Simulation summary

formula; space group; case; theory; remark; result
hydroxylated monoclinic HfO2(-111), with 2.3 terminal OH and 2.3 bridging OH per nm²; -; O atom (bonded to N, and to Hf of the surface) of intact adsorbed N2O, coverage 0.76 per nm²; r2SCAN+rVV10; -; "internuclear distance of the oxygen-nitrogen bond 1.19 Å; O–Hf bond length to the surface 2.50 Å; Δz above the uppermost heavy atom of the adsorbate-free surface 0.6 Å"
wurtzite AlN; P63mc; O_{i}, charge 0, Cs symmetry; r2SCAN meta-GGA; -; "bond length r(O–N) in the defect centre 1.470 Å; total spin magnetic moment 0 μ_B"
amorphous Al2O3 with 7.2 F atoms/nm²; -; "surface O atom (bonded to N of the adsorbate; 1.1 Å above the adsorbate-free surface's top heavy atom) beside reacted NF3 (split into NO (with O from the slab, with no bond to the surface) and 3 × F (on Al)), coverage 0.90 per nm²"; r2SCAN+rVV10; "one small patch, and a learned potential made the glass; the surface is metastable, as it has a lower form; other products may be lower"; O–N bond length to the adsorbate 1.08 Å
(2×2)-O/Ru(0001) (0.25 ML, hcp hollow); -; O atom (bonded to N) of intact adsorbed NO, coverage 0.99 per nm²; r2SCAN+rVV10; -; "internuclear distance of the oxygen-nitrogen bond 1.16 Å; Δz above the uppermost heavy atom of the adsorbate-free surface 2.0 Å"